## hafnium oxide [Pca21], nearest-neighbor Si_{Hf}–Mg_{Hf} pair, q = -3, point group C1
HSE06 at r2SCAN's lattice results
mean distance from Si to 3 O neighbours (for the defect's Si): 1.674 Å